First-principles data

Task: estimate the r²SCAN+D3(BJ) result for MoV2Te6 (C2/m) (+1.5% uniaxial strain along [100]).
Answer: distance from tellurium to the furthest atom in its first coordination sphere 2.825 Å

Q: What does HSE06 give for Cd2SrK2Te4 (C2/m) (-1.6% biaxial strain in the (010) plane)?
A: The distance from tellurium to the furthest atom in its first coordination sphere is 2.970 Å and the ε⊥ (normal to the (010) plane) is 0.702 %.